Task: estimate the DFT-PBEsol result for interstitial C at the asymmetric 52.2° grain boundary (3 -4 0)/(2 -11 10) (Σ75) in CsCl-type NiAl (site ranked 56 of 108 from the most stable by a learned potential, 0.81 solute atoms per nm²) (remark: not checked against measurements).
Answer: segregation energy from its most stable site in bulk NiAl (negative if bound) -0.82 eV